PrGd7Ga8O24 (space group Cm); DFT-r2SCAN; cell volume per atom: 11.3 Å³ per atom
LaMnSb3 (space group Pbcm); r2SCAN+rVV10 (remark: the magnetic order is undecided); largest atomic magnetic moment: 3.64 μ_B; magnetic polarization J: 0.29 T; absolute value of the spin polarization at EF: 8 %; energy of the lowest non-ferromagnetic order relative to the ferromagnetic state: 2 meV per magnetic atom
Pt3Li (space group Pm-3m), (221)-oriented surface; DFT-r2SCAN; γ_surf: 1.75 J m-2
ZnTe (zinc telluride) (space group F-43m), neutral Te-site vacancy (V_{Te}), Te-rich; r2SCAN+rVV10; ΔEf: 3.55 eV